Within r²SCAN molecular dynamics, one impact of a neutral 4 eV Xe atom on clean Pt(111) (incident axis tilted 45° from the surface normal, two top-layer Pt atoms 1.72 and 1.99 Å off axis, slab T = 0 K) (remark: one trajectory, not a mean) is found to have a kinetic energy of the remaining atoms at the end of the simulation (491 fs) of 0.41 eV, a final ΔE_pot (t = 491 fs) of 0.55 eV and an E_diss (damping into the surrounding solid, end of the 491 fs run) of 0.33 eV.